Formula	Space group	Case	Method	Field gradient Vzz at Cu [10²¹ V/m²]	Asymmetry η of the gradient at Cu	Quadrupole coupling of ⁶³Cu [MHz]	Quadrupole resonance frequency of ⁶³Cu [MHz]
Ta2Ni8Cu2Zn5Al3	R3m	element: Cu	r²SCAN	1.36	0.00	7.23	3.61